First-principles data

| compound | case | functional | remark | result |
|---|---|---|---|---|
| diamond (C) | (Vac_C–Vac_C) defect complex, charge 0, spin 1, about C2 symmetry, nucleus: C with 3 C at 1.50 to 1.51 Å, 2.64 Å from the atom with the most spin, mean of 2 alike | DD-PBE0 on HSE06 geometries | the ground state is unsure; may be spin-contaminated | isotropic ¹³C hyperfine coupling constant -34.0 MHz; b(¹³C) (where A∥ = a + 2b) -12.9 MHz; site spin magnetisation (Voronoi-cell integration) -0.253 electrons |
| 4H-CSi | (O_i–Vac_Si) defect complex, 4H polytype, charge -1, spin 1/2, on the hexagonal site of Si, about Cs symmetry, nucleus: C with 4 Si at 1.88 to 1.90 Å, 2.87 Å from the atom with the most spin | HSE06 | - | isotropic ¹³C hyperfine coupling constant 12.8 MHz; b(¹³C) (where A∥ = a + 2b) 2.79 MHz; site spin magnetisation (Voronoi-cell integration) 0.026 electrons; local s-channel spin population (PAW-sphere projection) 0.002 electrons; atomic p spin population ρ_p (PAW sphere) 0.013 electrons |